DFT results

r²SCAN+rVV10 gives the (010) surface of SrS3 (space group Aea2) an E_surf of 0.44 J m-2. r²SCAN+rVV10 gives the (011) surface of SbTe5 (space group P2/m) (remark: perhaps lowered by a distortion) an E_surf of 0.33 J m-2.